Computed values

compound	space group	system	method	remark	calculated direct band gap [eV]
SnZnSe2	-	sheet	GLLB-SC	-	2.494
Sn2Pb3Se2Te3	R-3m, #166	-	DFT-PBEsol	doubtful: the gap is so narrow that the bands may be crossed or inverted	0.116